{"compound": "H3O⁺-assisted cleavage of the Si-Si bond in the silicon model cluster Si(SiH3)F2-SiH3 by HF in water", "system": "3 additional explicit water molecules, 1 M preassociated etchant, associative pathway", "method": "LC-ωPBE-D3(BJ)/SMD//B3LYP-D4", "remark": "this method missed its lab check; the change with temperature is unreliable", "lg(k/s⁻¹) per bond from Eyring theory at 80 °C and c(preassociated etchant) = 1 mol/L": -7.2}
{"compound": "hydrolytic cleavage of the Si-Si bond of Si(OH)3-SiH2OH in liquid water (cluster model for Si)", "system": "extra explicit H2O: 3, medium: pure water, mechanism: associative", "method": "LC-ωPBE-D3(BJ)/SMD//B3LYP-D4", "remark": "this method missed its lab check; the change with temperature is unreliable", "log10 of the Eyring rate constant per bond (s⁻¹) in pure water at 80 °C": -6.8, "log10 of the Eyring rate constant per bond (s⁻¹) in pure water at 160 °C": -5.0}
{"compound": "the aqueous oxidation of the Si-Si bond of SiF3-Si(SiH3)3 (a cluster model of silicon) by H2O2", "system": "3 further explicit waters, etchant at 1 mol/L, multistep oxidation", "method": "PBE0-D3(BJ)/SMD//B3LYP-D4", "remark": "this method missed its lab check; the change with temperature is unreliable", "log10 of the Eyring rate constant per bond (s⁻¹) at 80 °C and 1 M etchant": 5.0}
{"compound": "the aqueous cleavage of the Si-Si bond of SiH2F-SiH3 (a cluster model of silicon) by OH⁻", "system": "3 further explicit waters, etchant at 1 mol/L, associative path", "method": "DLPNO-CCSD(T)/CBS//B3LYP-D4 plus ωB97M-V/SMD solvation", "remark": "this method missed its lab check; the change with temperature is unreliable; rough, as its top isn't a saddle", "log10 of the Eyring rate constant per bond (s⁻¹) at 80 °C and 1 M etchant": 5.8}
{"compound": "the aqueous cleavage of the Si-N bond of Si(OH)3-NH2 (a cluster model of silicon nitride) by water", "system": "6 further explicit waters, in pure water, associative path", "method": "LC-ωPBE-D3(BJ)/SMD//B3LYP-D4", "remark": "this method missed its lab check; the change with temperature is unreliable; ωB97M-V's Si-N barriers are far below those from measured etch rates", "log10 of the Eyring rate constant per bond (s⁻¹) in pure water at 80 °C": 4.7, "log10 of the Eyring rate constant per bond (s⁻¹) in pure water at 160 °C": 4.2}
{"compound": "splitting of the Si-H bond of the SiGe model compound Si(GeH3)2F-H by the F⁻ anion in water", "system": "3 additional explicit water molecules, 1 M etchant, associative mechanism", "method": "LC-ωPBE-D3(BJ)/SMD//B3LYP-D4", "remark": "this method missed its lab check; the change with temperature is unreliable", "log10 of the Eyring rate constant per bond (s⁻¹) at 80 °C and 1 M etchant": -4.2}
{"compound": "hydrolytic cleavage of the aluminum–arsenic bond of the AlAs model compound AlCl2(H2O)-AsH2 by H3O⁺ in aqueous acid", "system": "3 extra explicit H2O, [etchant] = 1 M, hydrolysis pathway", "method": "PBE0-D3(BJ)/SMD//B3LYP-D4", "remark": "this method missed its lab check; the change with temperature is unreliable; the metal has fewer neighbors than in many solids, so may react far more easily than its film; the metal may hold too few waters; ωB97M-V's barriers on metals are below measured ones", "log10 of the Eyring rate constant per bond (s⁻¹) at 80 °C and 1 M etchant": 7.0, "log10 of the Eyring rate constant per bond (s⁻¹) at 160 °C and 1 M etchant": 6.2}
{"compound": "reaction of aqueous OH⁻ with Si(OSiH3)2(SiH3)-H (a cluster model of the native oxide on silicon) that breaks the Si-H bond", "system": "3 additional explicit water molecules, 1 M etchant, associative mechanism", "method": "LC-ωPBE-D3(BJ)/SMD//B3LYP-D4", "remark": "this method missed its lab check; the change with temperature is unreliable", "log10 of the Eyring rate constant per bond (s⁻¹) at 80 °C and 1 M etchant": 4.8}
{"compound": "F⁻ attack on Si(OH)3-CH2SiH3 (a cluster representing SiC or SiCO) with Si–C cleavage in water", "system": "3 additional explicit water molecules, 1 M etchant, associative mechanism", "method": "LC-ωPBE-D3(BJ)/SMD//B3LYP-D4", "remark": "this method missed its lab check; the change with temperature is unreliable", "log10 of the Eyring rate constant per bond (s⁻¹) at 80 °C and 1 M etchant": -11.9}
{"compound": "aqueous cleavage of the Si-H bond of Si-H on the dimer of a nine-atom cage cut from Si(100) and capped with H (a cluster model of silicon) by HF2⁻", "system": "3 additional explicit water molecules, 1 M etchant, associative mechanism", "method": "ωB97M-V/C-PCM//B3LYP-D4", "remark": "this method missed its lab check; the change with temperature is unreliable", "log10 of the Eyring rate constant per bond (s⁻¹) at 80 °C and 1 M etchant": -5.9}
{"compound": "Ge-H bond cleavage in GeH(SiH3)(OH)-H (SiGe cluster model) by aqueous OH⁻", "system": "3 additional explicit water molecules, 1 M etchant, associative mechanism", "method": "ωB97M-V/C-PCM//B3LYP-D4", "remark": "this method missed its lab check; the change with temperature is unreliable; rough, as its top isn't a saddle; ωB97M-V's barriers for Ge and SiGe are far above those from measured etch rates", "log10 of the Eyring rate constant per bond (s⁻¹) at 80 °C and 1 M etchant": -2.2}
{"compound": "water-induced Si–Ge bond scission in aqueous Si(GeH3)(OH)2-GeH3 (a molecular model of SiGe)", "system": "extra explicit H2O: 3, medium: pure water, mechanism: associative", "method": "ωB97M-V/C-PCM//B3LYP-D4", "remark": "this method missed its lab check; the change with temperature is unreliable; ωB97M-V's barriers for Ge and SiGe are far above those from measured etch rates", "log10 of the Eyring rate constant per bond (s⁻¹) in pure water at 80 °C": -0.7, "log10 of the Eyring rate constant per bond (s⁻¹) in pure water at 160 °C": 0.1}
{"compound": "the aqueous oxidation of the Si-Si bond of Si(OH)3-SiH2OH (a cluster model of silicon) by HO2⁻", "system": "3 further explicit waters, etchant at 1 mol/L, multistep oxidation", "method": "PBE0-D3(BJ)/SMD//B3LYP-D4", "remark": "this method missed its lab check; the change with temperature is unreliable; rough, as its top isn't a saddle", "log10 of the Eyring rate constant per bond (s⁻¹) at 80 °C and 1 M etchant": 8.1}
{"compound": "aqueous cleavage of the Ge-F bond of [GeF5-F]²⁻ by water (helped by HF)", "system": "3 additional explicit water molecules, 1 M etchant, dissociative pathway", "method": "LC-ωPBE-D3(BJ)/SMD//B3LYP-D4", "remark": "this method missed its lab check; the change with temperature is unreliable; continuum solvation is poor at so high a charge", "log10 of the Eyring rate constant per bond (s⁻¹) at 80 °C and 1 M etchant": -1.5}
{"compound": "the aqueous cleavage of the Ge-O bond of GeCl2(OH)-OGeH3 (a cluster model of GeO2) by OH⁻", "system": "3 further explicit waters, etchant at 1 mol/L, associative path", "method": "ωB97M-V/C-PCM//B3LYP-D4", "remark": "this method missed its lab check; the change with temperature is unreliable", "log10 of the Eyring rate constant per bond (s⁻¹) at 80 °C and 1 M etchant": 4.7}
{"compound": "water-induced Ti–O bond scission in aqueous Ti(OH)2F-OTi(OH)3 (a molecular model of TiO2)", "system": "neat H₂O, hydrolytic route, 3 added explicit H₂O", "method": "LC-ωPBE-D3(BJ)/SMD//B3LYP-D4", "remark": "this method missed its lab check; the change with temperature is unreliable; the metal has fewer neighbors than in many solids, so may react far more easily than its film; the metal may hold too few waters; ωB97M-V's barriers on metals are below measured ones; forms with a further bridge, which can be much lower, were left out", "log10 of the Eyring rate constant per bond (s⁻¹) in pure water at 80 °C": 5.0, "log10 of the Eyring rate constant per bond (s⁻¹) in pure water at 160 °C": 4.6}
{"compound": "aqueous-phase Ge-O bond scission by HCl in the SiGe oxide model cluster GeF3-OSiH3", "system": "3 additional explicit water molecules, 1 M preassociated etchant, associative pathway", "method": "ωB97M-V/C-PCM//B3LYP-D4", "remark": "this method missed its lab check; the change with temperature is unreliable", "lg(k/s⁻¹) per bond from Eyring theory at 80 °C and c(preassociated etchant) = 1 mol/L": 4.7}
{"compound": "H3PO4-facilitated water attack on cluster-modeled SiCN (Si(CH2SiH3)(OH)2-NHSiH3) with Si-N bond rupture in an aqueous medium", "system": "3 additional explicit water molecules, 1 M etchant, associative mechanism", "method": "r2SCAN-D4/SMD//B3LYP-D4", "remark": "this method missed its lab check; the change with temperature is unreliable; ωB97M-V's Si-N barriers are far below those from measured etch rates", "log10 of the Eyring rate constant per bond (s⁻¹) at 80 °C and 1 M etchant": 5.4, "log10 of the Eyring rate constant per bond (s⁻¹) at 160 °C and 1 M etchant": 4.8}
{"compound": "the aqueous cleavage of the Zr-O bond of Zr(OH)3-OZr(OH)3 (a cluster model of ZrO2) by Cl⁻", "system": "3 further explicit waters, etchant at 1 mol/L, a path on which the metal first binds the new group", "method": "LC-ωPBE-D3(BJ)/SMD//B3LYP-D4", "remark": "this method missed its lab check; the change with temperature is unreliable; the metal has fewer neighbors than in many solids, so may react far more easily than its film; the metal may hold too few waters; ωB97M-V's barriers on metals are below measured ones; forms with a further bridge, which can be much lower, were left out", "log10 of the Eyring rate constant per bond (s⁻¹) at 80 °C and 1 M etchant": 4.8}
{"compound": "aqueous cleavage of the Si-N bond of Si(SiH3)(NH2)2-NHSiH3 (a cluster model of silicon-rich nitride) by H3PO4", "system": "3 additional explicit water molecules, 1 M etchant, associative mechanism", "method": "PBE0-D3(BJ)/SMD//B3LYP-D4", "remark": "this method missed its lab check; the change with temperature is unreliable; probably overstates the barrier, as another protonated group would leave first; ωB97M-V's Si-N barriers are far below those from measured etch rates", "log10 of the Eyring rate constant per bond (s⁻¹) at 80 °C and 1 M etchant": 4.0, "log10 of the Eyring rate constant per bond (s⁻¹) at 160 °C and 1 M etchant": 5.3}
{"compound": "the aqueous cleavage of the Si-Si bond of Si(SiH3)(OH)F-SiH3 (a cluster model of silicon) by OH⁻", "system": "3 further explicit waters, etchant at 1 mol/L, associative path", "method": "r2SCAN-D4/SMD//B3LYP-D4", "remark": "this method missed its lab check; the change with temperature is unreliable", "log10 of the Eyring rate constant per bond (s⁻¹) at 80 °C and 1 M etchant": 6.8}
{"compound": "aqueous-phase Si–N bond cleavage by H2O in the silicon nitride model cluster Si(NHSiH3)(NH2)2-NHSiH3", "system": "extra explicit H2O: 3, medium: pure water, mechanism: associative", "method": "r2SCAN-D4/SMD//B3LYP-D4", "remark": "this method missed its lab check; the change with temperature is unreliable; ωB97M-V's Si-N barriers are far below those from measured etch rates", "log10 of the Eyring rate constant per bond (s⁻¹) in pure water at 80 °C": 1.2, "log10 of the Eyring rate constant per bond (s⁻¹) in pure water at 160 °C": 1.8}
{"compound": "splitting of the Ge-Ge bond by HF under aqueous conditions in the Ge(GeH3)3-GeH3 cluster representing germanium", "system": "3 extra explicit H2O, [etchant] = 1 M, direct route, no adduct", "method": "LC-ωPBE-D3(BJ)/SMD//B3LYP-D4", "remark": "this method missed its lab check; the change with temperature is unreliable; ωB97M-V's barriers for Ge and SiGe are far above those from measured etch rates", "log10 of the Eyring rate constant per bond (s⁻¹) at 80 °C and 1 M etchant": -16.4}
{"compound": "the aqueous cleavage of the Si-O bond of Si(OH)3-OSiH3 (a cluster model of SiO2) by OH⁻", "system": "4 further explicit waters, etchant at 1 mol/L, associative path", "method": "PBE0-D3(BJ)/SMD//B3LYP-D4", "remark": "this method missed its lab check; the change with temperature is unreliable", "log10 of the Eyring rate constant per bond (s⁻¹) at 80 °C and 1 M etchant": 2.3}